DFT results

monoclinic Rb3NaPu2Se6 (C2/m)
functional: r2SCAN+rVV10 shifted to the HSE06 gap
refractive index at 589 nm (at 18° from c): 2.37
refractive index at 589 nm (at 20° from b): 2.96
refractive index at 589 nm (at 15° from a): 3.16

C26H32N2NiO2S4 (P-1)
functional: r2SCAN+rVV10 shifted to the HSE06 gap
refractive index at 589 nm (at 44° from c): 1.60
refractive index at 589 nm (at 23° from a): 1.91
refractive index at 589 nm (at 45° from b): 1.96

Cs2TcI5Cl (I4mm)
functional: r2SCAN+rVV10 shifted to the HSE06 gap
refractive index at 589 nm (across c): 2.78
refractive index at 589 nm (along c): 2.46

monoclinic CaB2S4 (Cc)
functional: r2SCAN shifted to the HSE06 gap
refractive index at 589 nm (at 41° from a): 2.29
refractive index at 589 nm (along b): 2.35
refractive index at 589 nm (at 20° from c): 2.38